DFT results

LDA on r2SCAN+rVV10 geometries gives a substrate-free Hf0.5Zr0.5O2 film with a thickness of 6 cation layers, cut parallel to the (001) plane of the polar Pca21 crystal (polar axis c, Hf and Zr in alternate planes, 1×2 cell, with 2 × (OH⁻ added on the positive face and H⁺ added on the negative face), doped with 1 Ti for Hf per 53 Å² cell, dopants in the outermost cation layer at the polarization's positive face) (remark: not checked against measurements) an energy of solution of rutile TiO2 with formation of monoclinic HfO2 of -0.704 eV per Ti.

r2SCAN+rVV10 predicts that a free-standing (-111) film of 6 cation layers cut from monoclinic (P21/c) ZrO2 (bare, doped with 1 Ti for Zr per 44 Å² cell, dopants in the second cation layer) (remark: not checked against measurements) has an energy of solution of rutile TiO2 with formation of monoclinic ZrO2 of 0.398 eV per Ti and a ΔE_vac(doped) − ΔE_vac(undoped) with ΔE_vac taken as dopant-side face minus far face of 0.03 eV.

r2SCAN on r2SCAN+rVV10 geometries gives a slab model of the monoclinic HfO2 (-111) surface (P21/c, free-standing, 6 cation layers) (bare, doped with 1 Ti for Hf per 44 Å² cell, dopants in the middle layers) (remark: not checked against measurements) an energy of solution of rutile TiO2 with formation of monoclinic HfO2 of 0.314 eV per Ti and an absolute difference in vacuum-level step between the doped and undoped films of 0.10 eV.